Computed values

Calculations on PdPtTe2Se2 [Pm] (-1.2% strain applied along the [010] axis) with DFT-PBE yield a DOS within ~0.2 eV of EF of 0.424 states/eV per atom. With DFT-PBE, we obtain for Pt2NbSeTe5 [P3m1] a DOS within ~0.2 eV of EF of 0.540 states/eV per atom. Calculations on Pb3Si7 [I-4m2] with DFT-PBEsol yield a DOS within ~0.2 eV of EF of 0.323 states/eV per atom. With DFT-PBEsol, we obtain for InCuPb2 [P4/mmm] (at the lattice parameters of Pt2CuIn) a DOS within ~0.2 eV of EF of 0.300 states/eV per atom, a mean Fermi velocity ⟨vF⟩ of 12.30 10⁵ m/s, a Voigt–Reuss–Hill shear modulus of 55.78 GPa, a VRH-averaged elastic modulus E of 159.5 GPa, an elastic constant C11 of 424.7 GPa and an elastic constant C12 of 388.8 GPa. Calculations on Ni2OTe [P3m1] (on the lattice of Mn2OTe) with DFT-PBE yield a DOS within ~0.2 eV of EF of 1.128 states/eV per atom and a degree of spin polarisation around EF of -4.45 %. With DFT-r2SCAN, we obtain for AlSb [R-3m] a DOS within ~0.2 eV of EF of 0.505 states/eV per atom and a mean Fermi velocity ⟨vF⟩ of 14.01 10⁵ m/s. Calculations on LiZn [P4/mmm] with DFT-PBE yield a DOS within ~0.2 eV of EF of 0.317 states/eV per atom and a mean Fermi velocity ⟨vF⟩ of 10.66 10⁵ m/s. With WC, we obtain for Cr4GaAlB4 [Cmmm] a DOS within ~0.2 eV of EF of 0.552 states/eV per atom.